DFT results

According to HSE06 on r²SCAN+rVV10 geometries, wurtzite GaN alloyed with Be at 2.08% of the metal sites and O at 2.08% of the non-metal sites (0 GPa, one Ga47BeN47O quasirandom supercell, spatially uniform +P to −P switching through P6_3/mmc) (remark: not checked against measurements) has an energy barrier to polarisation reversal, ΔEb of 477.4 meV per formula unit. At the HSE06 on r²SCAN+rVV10 geometries level, AlN (wurtzite), Mg content 8.33% and Ti content 8.33% of cation sites (-3% biaxially strained (0001) film, disorder represented by a single Al40Mg4Ti4N48 SQS, concerted polarization flip through the flat-layered hexagonal structure) (remark: not checked against measurements) shows an energy barrier to polarisation reversal, ΔEb of 560.5 meV per formula unit. According to HSE06 on r²SCAN+rVV10 geometries, wurtzite GaN ((0001) film at +2% biaxial strain, uniform polarization reversal through the layered hexagonal structure) (remark: not checked against measurements) has an energy barrier to polarisation reversal, ΔEb of 491.6 meV per formula unit. At the r²SCAN+rVV10 level, wurtzite AlN with Mg on 16.7% of the cation sites and Ta on 8.33% of the cation sites ((0001) film at +3% biaxial strain, one quasi-random Al36Mg8Ta4N48 cell, lowest unconstrained path found for polarization reversal in 48 formula units) (remark: not checked against measurements) shows an energy barrier to polarisation reversal, ΔEb of 66.9 meV per formula unit. At the DFT (r2SCAN) level, Er-substituted wurtzite GaN (4.17% cation-site substitution) (fully relaxed, one Ga46Er2N48 SQS, lowest unconstrained polarization switching pathway found for 48 f.u.) (remark: not checked against measurements) shows an energy barrier to polarisation reversal, ΔEb of 106.5 meV per formula unit. According to DFT (LDA), La-substituted wurtzite GaN (16.7% cation-site substitution) ((0001) film, in-plane biaxial strain -1%, a single quasi-random Ga40La8N48 configuration, best (lowest) unconstrained path found for reversing P in 48 f.u.) (remark: not checked against measurements) has an energy barrier to polarisation reversal, ΔEb of 79.0 meV per formula unit. At the DFT (r2SCAN) level, AlN (wurtzite), Ca content 8.33% and Si content 8.33% of cation sites (+3% biaxially strained (0001) film, disorder represented by a single Al40Ca4Si4N48 SQS, concerted polarization flip through the flat-layered hexagonal structure) (remark: not checked against measurements) shows an energy barrier to polarisation reversal, ΔEb of 262.5 meV per formula unit, a ΔE between final and initial polarization states, E_final − E_initial, with dopants kept on their original sites of 3.0 meV per formula unit and a spontaneous polarisation along c, taken as half the switched charge of 118.8 μC cm⁻². According to HSE06 on r²SCAN+rVV10 geometries, polar Pca2₁ orthorhombic Hf0.5Zr0.5O2 (uniform switching with polar-spacer interchange, (111) film, ε_biax = -1%, one quasirandom Hf16Zr16O64 cell) (remark: not checked against measurements) has an energy barrier to polarisation reversal, ΔEb of 55.0 meV per formula unit. At the r²SCAN+rVV10 level, Lu-substituted wurtzite GaN (8.33% cation-site substitution) ((0001) film, in-plane biaxial strain +2%, a single quasi-random Ga44Lu4N48 configuration, best (lowest) unconstrained path found for reversing P in 48 f.u.) (remark: not checked against measurements) shows an energy barrier to polarisation reversal, ΔEb of 98.0 meV per formula unit. According to HSE06 on r²SCAN+rVV10 geometries, polar orthorhombic (Pca21) HfO2 with Mg on 6.25% of the cation sites and compensating vacancies on 3.12% of the O sites (stress-free, one quasi-random Hf30Mg2O62 cell, lowest unconstrained path found for polarization reversal in 32 formula units) (remark: not checked against measurements) has an energy barrier to polarisation reversal, ΔEb of 36.3 meV per formula unit. At the HSE06 on r²SCAN+rVV10 geometries level, Mg-substituted polar orthorhombic HfO2 with Mg on 3.12% of cation sites and 1.56% of the O sites vacant to compensate it ((111) film, in-plane biaxial strain 0%, a single quasi-random Hf31MgO63 configuration, best (lowest) unconstrained path found for reversing P in 32 f.u.) (remark: not checked against measurements) shows an energy barrier to polarisation reversal, ΔEb of 36.1 meV per formula unit. At the DFT (r2SCAN) level, La-substituted wurtzite Al0.75Sc0.25N (16.7% cation-site substitution) (+2% biaxially strained (0001) film, disorder represented by a single Al28Sc12La8N48 SQS, concerted polarization flip through the flat-layered hexagonal structure) (remark: not checked against measurements) shows an energy barrier to polarisation reversal, ΔEb of 225.0 meV per formula unit, a ΔE between final and initial polarization states, E_final − E_initial, with dopants kept on their original sites of -5.3 meV per formula unit and a spontaneous polarisation along c, taken as half the switched charge of 93.5 μC cm⁻². At the HSE06 on r²SCAN+rVV10 geometries level, wurtzite GaN with Sc on 41.7% of the cation sites ((0001) film at -3% biaxial strain, one quasi-random Ga28Sc20N48 cell, uniform polarization reversal through the layered hexagonal structure) (remark: not checked against measurements) shows an energy barrier to polarisation reversal, ΔEb of 465.5 meV per formula unit. At the HSE06 on r²SCAN+rVV10 geometries level, polar orthorhombic (Pca21) Hf0.5Zr0.5O2 with Lu on 12.5% of the cation sites and Nb on 12.5% of the cation sites (zero stress, single Hf12Zr12Lu4Nb4O64 SQS cell, homogeneous polarization switching with polar and spacer layers interchanged) (remark: not checked against measurements; may be too low, as this method's own top may lie elsewhere; another path to the same state is lower) shows an energy barrier to polarisation reversal, ΔEb of 25.3 meV per formula unit. At the DFT (LDA) level, polar orthorhombic (Pca21) ZrO2 with Lu on 6.25% of the cation sites and Nb on 6.25% of the cation sites (no applied stress, one quasirandom Zr28Lu2Nb2O64 supercell, single-domain homogeneous reversal by way of the T phase (P4_2/nmc)) (remark: not checked against measurements) shows an energy barrier to polarisation reversal, ΔEb of 34.8 meV per formula unit, a ΔE between final and initial polarization states, E_final − E_initial, with dopants kept on their original sites of -2.2 meV per formula unit and a spontaneous polarisation along c, taken as half the switched charge of 56.6 μC cm⁻². At the r²SCAN+rVV10 level, HfO2:(Sc,F) in the polar Pca2₁ phase, 3.12% cation-site Sc and 1.56% anion-site F (no applied stress, one quasirandom Hf31ScO63F supercell, single-domain homogeneous reversal by way of the T phase (P4_2/nmc)) (remark: not checked against measurements) shows an energy barrier to polarisation reversal, ΔEb of 86.3 meV per formula unit, a ΔE between final and initial polarization states, E_final − E_initial, with dopants kept on their original sites of 3.6 meV per formula unit and a spontaneous polarisation along c, taken as half the switched charge of 52.6 μC cm⁻². At the DFT-PBEsol level, Al-substituted polar orthorhombic ZrO2 with Al on 6.25% of cation sites and 1.56% of the O sites vacant to compensate it (film orientation (111), biaxial strain 0%, one Zr30Al2O63 SQS, switching path: uniform, via Pbcm, oxygen through the cation planes) (remark: not checked against measurements) shows an energy barrier to polarisation reversal, ΔEb of 130.4 meV per formula unit, a ΔE between final and initial polarization states, E_final − E_initial, with dopants kept on their original sites of 13.5 meV per formula unit and a spontaneous polarisation along c, taken as half the switched charge of 72.1 μC cm⁻². At the DFT (r2SCAN) level, polar orthorhombic (Pca21) ZrO2 with Y on 6.25% of the cation sites and Nb on 6.25% of the cation sites (no applied stress, one quasirandom Zr28Y2Nb2O64 supercell, single-domain homogeneous reversal by way of the T phase (P4_2/nmc)) (remark: not checked against measurements; probably an upper bound) shows an energy barrier to polarisation reversal, ΔEb of 29.2 meV per formula unit. At the DFT-PBEsol level, Mg-substituted wurtzite ZnO (16.7% cation-site substitution) (+2% biaxially strained (0001) film, disorder represented by a single Zn40Mg8O48 SQS, concerted polarization flip through the flat-layered hexagonal structure) (remark: not checked against measurements) shows an energy barrier to polarisation reversal, ΔEb of 130.3 meV per formula unit and a ΔE between final and initial polarization states, E_final − E_initial, with dopants kept on their original sites of -0.1 meV per formula unit. At the r²SCAN+rVV10 level, wurtzite Ga0.75Sc0.25N with Al on 25% of the cation sites (stress-free, one quasi-random Ga24Sc12Al12N48 cell, lowest unconstrained path found for polarization reversal in 48 formula units) (remark: not checked against measurements) shows an energy barrier to polarisation reversal, ΔEb of 84.8 meV per formula unit. According to DFT (LDA), polar orthorhombic ZrO2 (space group Pca2_1) with compensating V_O on 3.12% of O sites and La on 12.5% of cation sites, the dopants filling adjacent cation planes normal to the b axis in turn (stress: 0, cell: Zr28La4O62, polarization reversal path: lowest found without constraints, formula units switched: 32) (remark: not checked against measurements) has an energy barrier to polarisation reversal, ΔEb of 33.9 meV per formula unit. According to DFT (LDA), Sc-substituted polar orthorhombic HfO2 with Sc on 6.25% of cation sites and 1.56% of the O sites vacant to compensate it (zero stress, one Hf30Sc2O63 SQS supercell, coherent switching, oxygen moving across the cation planes, Pbcm pathway) (remark: not checked against measurements) has an energy barrier to polarisation reversal, ΔEb of 162.6 meV per formula unit, a ΔE between final and initial polarization states, E_final − E_initial, with dopants kept on their original sites of 1.8 meV per formula unit and a spontaneous polarisation along c, taken as half the switched charge of 67.0 μC cm⁻². According to DFT (LDA), tin-doped HfO2 in the polar Pca2_1 phase, Sn on 25% of cation sites (zero stress, single Hf24Sn8O64 SQS cell, homogeneous polarization switching with polar and spacer layers interchanged) (remark: not checked against measurements) has an energy barrier to polarisation reversal, ΔEb of 44.9 meV per formula unit, a ΔE between final and initial polarization states, E_final − E_initial, with dopants kept on their original sites of 1.0 meV per formula unit and a spontaneous polarisation along c, taken as half the switched charge of 49.8 μC cm⁻². According to DFT-PBEsol, Cd-substituted wurtzite ZnO (50% cation-site substitution) (0 GPa, one Zn24Cd24O48 quasirandom supercell, spatially uniform +P to −P switching through P6_3/mmc) (remark: not checked against measurements) has an energy barrier to polarisation reversal, ΔEb of 72.9 meV per formula unit and a ΔE between final and initial polarization states, E_final − E_initial, with dopants kept on their original sites of 0.4 meV per formula unit.